First-principles data

formula & symmetry & system & method & remark & result \\
\hline
zinc(II) oxide (ZnO) & - & hydrogen–sulfur complex ($\mathrm{H_{i}}$–$\mathrm{S_{O}}$), charge +1, Cs symmetry, local vibrational mode: the highest of 4 found about its light atoms, mainly a stretch of O-H & r²SCAN & further local modes may be missing & kinetic energy distribution (KED) fraction for the H atom in the defect 0.94; fractional contribution to the kinetic energy of the mode from one oxygen atom located 0.98 Å from the defect hydrogen 0.06; angle of the mode eigenvector to the crystallographic c axis at the defect's hydrogen atom 14 degrees \\
a-HfO$_2$ slab with 6.7 surface OH per nm² & - & HfCl4 adsorbed on a full inhibitor layer of butylphosphonic acid (bound by BuPO3H2 + OH* → PC4H10O3* + H2O; 3.3 per nm²), less one molecule per cell,, 1.19 nm² periodic slab model & rev-vdW-DF2//r²SCAN+rVV10 & not checked against measurements; includes a rearrangement of the surface; one patch of a glass that a learned potential made & molecular E$_{ads}$, negative for exothermic adsorption -1.52 eV \\
reaction Ir(C2H4)2(Cp)* → Ir(C2H4)2* + (Cp)* on Ir(111) & - & - & optB88-vdW//rev-vdW-DF2 & this method puts whole depositions too far uphill & reaction energy at infinite separation of the adsorbed species -2.58 eV \\
densified non-crystalline SiO$_2$ & - & reaction Si-O + H2O → Si-OH + H-O of one molecule with one Si-O bond, one site chosen for a low-lying TS, d(Si–O) = 1.62 Å, ∠Si–O–Si = 138°, 4 O on the attacked Si, 2 Si on the leaving O & rev-vdW-DF2 on r²SCAN+rVV10 geometries & barely checked against measurements; the glass is a bond-switching model; probably about 0.2 eV too low, to judge by coupled cluster on molecules & energy of the transition state with respect to the separated reactants (free molecule and glass) 0.47 eV; E$_{act}$ with respect to the molecule's most favorable state next to the bond 0.76 eV \\
gas-phase DI channel e⁻ + ZnHCl → 2e⁻ + ZnCl⁺ + H & - & - & PBE0-D3(BJ)//ωB97X-D3(BJ) & not checked against measurements & minimum energy thermochemically required for the reaction at 0 K 12.22 eV \\
bare alpha-Al$_2$O$_3$ (0001) & - & C atom (bonded to 3 H and Al, and to Al of the surface; one of 2 alike) of intact adsorbed AlMe2Cl, adsorbed at a surface density of 0.73 × 10¹⁴ per cm² & r²SCAN on r²SCAN+rVV10 geometries & - & atoms-in-molecules (AIM) charge on C in the ground state -0.82 e; QTAIM charge of C in the presence of the core hole, including the hole's charge -1.43 e; number of electrons gained by the adsorbate on core-hole formation from Bader analysis, which overestimates the charge transfer 0.16; highest minus lowest initial-state C 1s core-level shift (CLS) among like atoms 0.12 eV \\
wurtzite Al$_{0.83}$Sc$_{0.17}$N with 4.17% Gd on the cation sublattice & - & unstressed, disorder represented by a single Al$_{38}$Sc$_8$Gd$_2$N$_{48}$ quasirandom cell & DFT-LDA & not checked against measurements & lattice constant a 3.191 Å; lattice parameter c 4.993 Å \\
the reaction AlBrCl* → AlCl* + Br* on Al-terminated γ-TiAl(110) & - & - & optB88-vdW//rev-vdW-DF2 & this method puts whole depositions too far uphill & reaction energy at infinite separation of the adsorbed species 0.20 eV \\
gas-phase reaction [In(vinyl)3]2 → 2 In(vinyl)3 & - & - & ωB97M-V//PBE0-D3(BJ) & not checked against measurements & heat of dissociation at 298 K 83.4 kJ/mol; ΔG$_{rxn}$ at 298 K and 1 bar 27 kJ/mol; ΔG$_{rxn}$ at 500 K and 1 bar -11 kJ/mol; ΔG$_{rxn}$ at 700 K and 1 bar -49 kJ/mol \\
ZrO$_2$ (polar orthorhombic, Pca2_1) co-doped with Al on 3.12% and Ga on 3.12% of cation sites, with charge-compensating vacancies on 1.56% of the O sublattice & - & all stresses relaxed to zero, one SQS model Zr$_{30}$AlGaO$_{63}$, homogeneous (not domain-wall) switching with polar and spacer layers swapped & HSE06 on r²SCAN+rVV10 geometries & not checked against measurements & polarization reversal barrier 25.3 meV per formula unit \\
the gas-phase dissociative electron attachment e⁻ + HfCp2H2 → HfCp2H + H⁻ & - & - & ωB97M-V//ωB97X-D3(BJ) & not checked against measurements & minimum energy thermochemically required for the reaction at 0 K 2.40 eV \\
the gas-phase dissociative electron attachment e⁻ + BF3 → BF2 + F⁻ & - & - & B2GP-PLYP-D3(BJ)//ωB97X-D3(BJ) & not checked against measurements & minimum energy thermochemically required for the reaction at 0 K 3.89 eV \\
bare Ru(0001) & - & methoxo(methyl)bis(methylcyclopentadienyl)hafnium adsorbed on a full inhibitor layer of pyridine (bound by pyridine → pyridine*; 2.5 per nm²), 1.57 nm² cell & transition-state theory on rev-vdW-DF2//r²SCAN+rVV10 & not checked against measurements; with estimated vibrations & activation energy of non-dissociative desorption at 250 °C (Arrhenius) 0.64 eV; log10(k$_{des}$/s⁻¹) for molecular desorption at 150 °C 11.1; log10(k$_{des}$/s⁻¹) for molecular desorption at 250 °C 12.6 \\
monoclinic CuAl & C2/m & vacancy-mediated Al self-diffusion jump, migration path starting at Al on 2d and ending at Al on 4i, where the closest neighbor is Cu, 2.50 Å away, path vector -0.12a + 0b + -0.5c with β = 125°, length 2.88 Å & RPBE + a wind-force scattering model & the same calculation in r2SCAN missed its lab check & electromigration wind-force coefficient K, Z*$_{wind}$ × ρ, with j parallel to the jump vector (negative = force in the direction of electron flow) -59 micro-ohm cm \\
rhombohedral aluminium fluoride & - & aluminum-site ruthenium, at chemical potentials of 0 eV (Ru) and 0 eV (Al) with respect to the elemental reference phases & r²SCAN with HSE06 band edges & an unsure finite-size correction; not checked against measurements & E$_{form}$ at the VBM (q = +2) 2.92 eV; E$_{form}$ at the VBM (q = -2) 26.79 eV \\
B in place of Si at the MoSi$_2$(110) (tetragonal) / TiN(111) (Ti-terminated) coincidence interface & - & solute coverage 1 atom per 0.71 nm², 4:9 coincidence cell, 0.1° rotation, TiN strained 0.9% and 0.6% & GGA-PBEsol & the same calculation in r2SCAN missed its lab check; an idealized interface, with no sites tried inside the TiN; the conductor would break within itself first & Rice-Wang change in cleavage work per impurity atom (negative when embrittling), impurity left on the MoSi$_2$ side of the cleaved interface 0.76 eV \\
the gas-phase dissociative electron attachment e⁻ + SiMe2Br → SiMeBr + CH3⁻ & - & - & ωB97M-V//ωB97X-D3(BJ) & not checked against measurements & minimum energy thermochemically required for the reaction at 0 K 2.23 eV \\
the reaction Al(Cp)* → Al* + (Cp)* on Al/Ir-terminated IrAl(110) & - & - & RPBE//rev-vdW-DF2 & this method puts whole depositions too far uphill & reaction energy at infinite separation of the adsorbed species 1.13 eV \\
amorphous Ga-Zn mixed oxide with a molar Ga-to-Zn ratio of 2:1 & - & O atom (neighbours Ga at 1.91 Å (which has 3 O), Ga at 1.98 Å (4 O), Zn at 2.09 Å (4 O), Zn at 2.28 Å (4 O); 3.56 Å from the defect) at an O vacancy holding one H (charge 0; as H on metal; the missing O was bonded to 2 Ga and 1 Zn; nearest metals Ga at 1.7 Å, Ga at 2.1 Å, Zn at 2.2 Å, Ga at 3.1 Å and Ga at 3.3 Å) & HSE06 on r²SCAN geometries & not checked against measurements; a learned potential made the glass; it may ionize in a larger cell; this form is never the stable one in HSE06 & ¹⁷O isotropic hyperfine coupling constant -129 MHz; oxygen-17 principal hyperfine parameter A of smallest magnitude -114 MHz; principal ¹⁷O HFCC (middle in magnitude) -115 MHz; ¹⁷O HFC tensor principal value of greatest magnitude -158 MHz \\
gaseous GeH(SiH3)⁺ & - & doublet, rearranged, cation of: hydrido(silyl)germanium & ωB97X-D3(BJ) & - & Hirshfeld charge on Ge 0.54 e; Hirshfeld atomic spin population of germanium 0.88 \\
clean Cu(111) & - & reaction HfCp(NMe2)3 → C11H22HfN3* + H* (by C-H scission; HfCp(NMe2)3 = (cyclopentadienyl)tris(dimethylamido)hafnium) at a full inhibitor layer of 2,2,6,6-tetramethyl-3,5-heptanedione (enol) (bound by Hthd → C11H19O2* + ½ H2; 1.3 per nm²), less one molecule per cell,, 1.48 nm² supercell, gas pressure 10 Pa & transition-state theory on optB88-vdW//r²SCAN+rVV10 & not checked against measurements; a product has no bond to the surface, and might desorb; assumes that the H is carried off; the inhibitors move aside, over an unknown barrier; with estimated vibrations & log10 of the net rate per site in s⁻¹ at 150 °C, ignoring competing reactions 4.1; log10 of the net rate per site in s⁻¹ at 250 °C, ignoring competing reactions 4.1; log10 of the net rate per site in s⁻¹ at 350 °C, ignoring competing reactions 3.9 \\
peroxide O-O bond arising from self-trapping of holes (net charge +2) in amorphous In-Ga-Zn-O with [In]:[Ga]:[Zn] = 1:2:1 & - & on atoms within a few Å of an O site at the top of the valence band, originally bonded to Ga at 1.88 Å, Zn at 1.95 Å, Zn at 2.00 Å, Zn at 2.08 Å, Fermi level at the conduction band minimum, against the perfect film & HISS & a learned potential made the glass; not checked against measurements, and a related check on crystals missed; one site in one model & formation energy in charge state +2 4.02 eV \\
gaseous CMe & - & name: methylcarbon & binary-encounter-Bethe (BEB) theory on Hartree-Fock orbitals with an ωB97M-V threshold & not checked against measurements & total electron ionization (EI) cross-section maximum 4.96 Å²; electron energy E$_{max}$ at peak ionization cross section 73 eV \\
4-atom Pd cluster on bare β-Mo$_2$N(001) & - & most stable three-dimensional or standing geometry & GGA-PBEsol & - & d$_{min}$(Pd-Pd) in the cluster 2.57 Å; shortest adsorbate–N(surface) distance 2.09 Å; total Bader charge of the cluster -0.85 e; net Hirshfeld spin moment of the cluster 0.0 μB; cluster adhesion energy referenced to the unrelaxed gas-phase cluster in its supported shape (positive means bound) 8.09 eV \\